{"compound": "C4H5N3O5", "space_group": "P-1, #2", "system": "biaxially strained by -2.4% in the (001) plane", "method": "rVV10", "energy relative to the unstrained cell [meV/atom]": 1.376, "mean in-plane stress, positive in tension [GPa]": -0.967}